Calculated properties

Compound  System  Functional  Remark  Result
H/Si(100)-(2×1) with H-Si-Si-H dimers  etch step (*Si)2(*SiH)Si• + Cl2(g) → (*Si)2(*SiH)SiCl + Cl(g) (the dangling bond taking Cl from Cl2), 1.18 nm² cell  HSE06-D3(BJ)//r²SCAN+rVV10  this method missed its lab check on barriers; its electronic state is in doubt; semilocal DFT tends to lower or remove radicals' barriers  activation barrier (from the adsorbed state) 0.23 eV
hydroxylated α-cristobalite SiO2(101) with 4.9 single silanols per nm²  reaction O-Mn(EtCp)* + N2H4 → O-Mn(NHNH2)* + EtCpH (co-reactant's ligand exchange; following O-H* + Mn(EtCp)2 → O-Mn(EtCp)* + EtCpH; the grafted Mn is bonded to one O and one OH of the surface), 1.63 nm² cell  ωB97M-V//r²SCAN+rVV10  r2SCAN+rVV10 missed its lab check on barriers  activation barrier (from the adsorbed state) 1.29 eV; transition-state energy (relative to the separated reactants) 0.37 eV; reverse barrier (from the adsorbed products) 0.40 eV; overall barrier (largest rise from any state to a later one, desorption included) 1.88 eV
stepped (0001) surface of 4H-SiC (bilayer step height), all other surface sites capped by H  reaction SiH2Cl* + H* → SiH2* + HCl(g) (elimination from an adsorbed fragment; the group's Cl leaves with the other site's H, and its Si atom bonds to that site) at an atom of a step's edge and a top atom bonded to it (C-SiH2Cl and Si-H), 2.62 nm² cell  HSE06-D3(BJ)//r²SCAN+rVV10  not checked against measurements; the reference surface relaxed to a lower form  activation barrier 2.88 eV
(0001)-oriented β-Si3N4 covered by NH2 and NH species at respective areal densities of 6.0 and 6.0 per nm²  etch step (*N)2(*NH)SiF + HF(g) → (*N)2SiF2···*NH2 (HF adding across the Si-N back bond (to *NH); biaxially strained by -2%), 1.44 nm² cell  rev-vdW-DF2//r²SCAN+rVV10  r2SCAN+rVV10 missed its lab check on barriers; a lower path may exist  activation barrier (from the adsorbed state) 1.47 eV
otherwise Cl-passivated Ge(001)-2×1 surface  reaction C2H4(g) → C2H4* (addition to dangling bonds; one C atom bonds to each site) at the two atoms of one dimer (bare Ge and bare Ge), 2.56 nm² cell  r²SCAN+rVV10  this method missed its lab check on barriers  activation barrier (from the adsorbed state) 0.30 eV; transition-state energy (relative to the separated reactants) -0.81 eV; reverse barrier 0.94 eV
fluorinated monoclinic HfO2(-111), with 18.3 F per nm²  ligand transfer F* + Al(CH3)3 → CH3* + AlF(CH3)2, which hands CH3 to a top Hf atom (originally bonded to 5 F and 3 O; already with 2 CH3 in place of as many F), 1.31 nm² cell  RPBE//r²SCAN+rVV10  r2SCAN+rVV10 missed its lab check on barriers; a higher saddle may lie on the way; a surface atom is also pulled from its site; the barrier may be largely the molecule's release from another site; the saddle covers only part of the step; the starting surface has a lower form; the surface is metastable, as it has a lower form  activation barrier (from the adsorbed state) 0.64 eV; transition-state energy (relative to the separated reactants) 0.72 eV; reverse barrier (from the adsorbed products) 1.78 eV; overall barrier (largest rise from any state to a later one, desorption included) 0.72 eV
H-terminated Si(001)-(2×1)  reaction GaCH3(g) + H* → GaH(CH3)* (insertion in a surface bond) at a surface Ge atom next to Ge, 2.36 nm² cell  HSE06-D3(BJ)//r²SCAN+rVV10  not checked against measurements  activation barrier (from the adsorbed state) 0.86 eV; transition-state energy (relative to the separated reactants) 0.05 eV; reverse barrier 1.61 eV
a-Y2O3  reaction Y-O + NH3 → Y-NH2 + H-O of one molecule with one Y-O bond, at the bond with the lowest transition state found  PBE0-D3(BJ) on r²SCAN+rVV10 geometries  barely checked against measurements; a learned potential made the glass; probably about 0.2 eV too low, to judge by coupled cluster on molecules; the search is unsure in glasses with a metal; the attacked bond doesn't fully break  activation barrier (from the molecule's lowest state beside the bond) 0.06 eV